compound  space group  case  functional  remark  result
gaseous GeH3I  -  -  PBE0-D3(BJ)  -  Ge-H bond length (central atom to ligand) 1.522 Å; Ge-I bond length (central atom to ligand) 2.515 Å; intrinsic atomic orbital (IAO) charge of the central Ge atom 0.39 e; Bader partial charge on the Ge centre 1.33 e
Ge  Fd-3m  N on Ge's site at the intrinsic stacking fault on (111), charge 0, with its carrier, as in a heavily doped crystal  r²SCAN (VASP)  not checked against measurements  ΔE_seg (site adjacent to the fault plane, nearest position, negative = segregation favored) -0.049 eV
bare W(110)  -  AlCl3 adsorbed, 1.13 nm² cell  RPBE//r²SCAN+rVV10  not checked against measurements  E_ads of the molecule (negative = bound) -1.38 eV
the gas-phase reaction Ta(NEt)Cl3 → Ta(NEt)Cl2 + Cl  -  -  ωB97M-V//PBE0-D3(BJ)  -  reaction enthalpy for bond cleavage at 298 K 470.7 kJ mol⁻¹; Gibbs free energy change of the reaction at 298 K and 1 bar 428 kJ mol⁻¹; Gibbs free energy change of the reaction at 500 K and 1 bar 399 kJ mol⁻¹; Gibbs free energy change of the reaction at 700 K and 1 bar 370 kJ mol⁻¹